According to DFT (PBEsol), Nb4MoCo3 (P4/mmm) has a density of states N(E) averaged over approximately EF ± 0.4 eV of 1.141 states/eV per atom.

According to WC, PtCoO2 (R-3m) has a density of states N(E) averaged over approximately EF ± 0.4 eV of 0.251 states/eV per atom.

According to r2SCAN meta-GGA, TaTiCo2Pt2Al2 (P2/m) (2 + 2 superlattice) has a density of states N(E) averaged over approximately EF ± 0.4 eV of 0.709 states/eV per atom.

At the DFT-LDA level, HfTaTeSSe2 (Pm) (1 + 1 superlattice) shows a density of states N(E) averaged over approximately EF ± 0.4 eV of 0.456 states/eV per atom.